Computed values

Formula; Symmetry; Case; Method; Remark; Result
(101) face of α-cristobalite SiO2 bearing 2.4 –OSi(CH3)3 and 2.4 –OH groups per square nanometer; -; "band of the antisymmetric Si-C stretch of CH3 bonded to Si (mixed with the rock of CH3 bonded to Si; motion of the slab's own bonds; one mode per cell) at the reacting site before the step O-H* + HfCl4 → O-HfCl3* + HCl, A_cell = 1.6 nm²"; r²SCAN+rVV10; "such values missed their lab check in r2SCAN+rVV10; one of several forms of this termination; less sure, as it couples to atoms that were held"; "vibrational frequency in the harmonic approximation 793 1/cm; harmonic wavenumber with deuterium substituted for hydrogen 712 1/cm"
bare Ir(111); -; gain peak (mostly the antisymmetric C-H stretch of CH3 bonded to Si) in the infrared difference spectrum (after less before, reacting groups only, field normal to the surface, 20 cm-1 line width) of the step SiHMe3 → SiMe3* + H*, 1.0 nm² cell; r²SCAN+rVV10; "such values missed their lab check in r2SCAN+rVV10; the product may have lower forms"; vibrational frequency in the harmonic approximation 3062 1/cm
H-terminated Si(111) (one H per surface Si atom); -; "band of the rock of CH3 bonded to Si (the higher in wavenumber of 2 such; 3 modes per cell) at the reacting site after the step Si-H* + SiMe3(NMe2) → Si-SiMe3* + HNMe2, A_cell = 1.2 nm²"; rev-vdW-DF2; the product may have lower forms; harmonic vibrational frequency (intensity-weighted average) 834 1/cm
wurtzite GaN; P6_3mc; V(Ga)-B(Ga) complex, charge 0, C1 symmetry, local vibrational mode: the 3rd highest of 6, in a phonon gap; r2SCAN; "its lab check passed, but had no case like this; the ground state's spin is unsure"; "vibrational frequency in the harmonic approximation 490 1/cm; harmonic LVM frequency for ¹⁰B instead of ¹¹B at the defect B site 493 1/cm"
bare Mo(110); -; band of the symmetric Mo-C stretch of CH bonded to two C and Mo (one mode per cell) at the reacting site after the step aniline → NHPh* + H* (aniline dissociates at a bond to H), 1.1 nm² cell; rev-vdW-DF2; "such values missed their lab check in r2SCAN+rVV10; the product may have lower forms"; vibrational frequency in the harmonic approximation 342 1/cm
β-phase Si3N4 (0001) surface with areal densities of 6.0 NH2/nm² and 6.0 NH/nm²; -; band of the rock of NH2 bonded to Si (one mode per cell) at the reacting site before the step N-H* + N-HfCl3* → (N)2HfCl2* + HCl (earlier: HfCl4 binds at N-H and loses Cl as HCl), A_cell = 1.5 nm²; r²SCAN+rVV10; "such values missed their lab check in r2SCAN+rVV10; less sure, as it couples to atoms that were held"; "vibrational frequency in the harmonic approximation 810 1/cm; harmonic wavenumber with deuterium substituted for hydrogen 688 1/cm"
InGaZnO4; P2/m; O(i)-Al(Ga) complex, Ga and Zn ordered in rows, charge -2, C1 symmetry, local vibrational mode: the 2nd highest of 3 found about its light atoms; RPBE at r²SCAN's lattice; "its lab check passed, but had no case like this; the structure may be metastable in r2SCAN; may lie within the host's longitudinal optical band"; vibrational frequency in the harmonic approximation 710 1/cm
(-111) facet of monoclinic HfO2 hydroxylated to 2.3 terminal and 2.3 bridging OH sites per nm²; -; "band of the bend of OH bonded to two Hf (the 2nd highest in wavenumber of 4 such; one mode per cell) at the reacting site after the step O-H* + O-Hf(OH)3* → (O)2Hf(OH)2* + H2O (earlier: HfCl4 binds at O-H and loses Cl as HCl, then H2O replaces the grafted group's Cl with OH, releasing HCl (three times)), A_cell = 1.3 nm²"; PBEsol; "such values missed their lab check in r2SCAN+rVV10; the product may have lower forms"; vibrational frequency in the harmonic approximation 1018 1/cm
cubic GaAs; -; N(As)-Ga(As) complex, charge -2, Cs symmetry, local vibrational mode: the 3rd highest of 3; RPBE at r²SCAN's lattice; -; ω_harm (64-site cell, 1 k-point) 413 1/cm
baddeleyite (ZrO2); -; N(O)-Ca(Zr) complex, charge +3, at a 3-fold site of O, C1 symmetry, local vibrational mode: the 3rd highest of 3; HSE06 at r²SCAN's lattice; "its lab check passed, but had no case like this; the structure may be metastable in r2SCAN"; vibrational frequency in the harmonic approximation 921 1/cm
2H-WSe2; P6_3/mmc; Re(W)-N(Se) complex, 2H polytype, at the measured lattice, charge 0, Cs symmetry, local vibrational mode: the 3rd highest of 4, mainly a stretch of Re-N; r2SCAN; -; "vibrational frequency in the harmonic approximation 557 1/cm; harmonic vibrational frequency with the defect's ¹⁴N replaced by ¹⁵N 539 1/cm"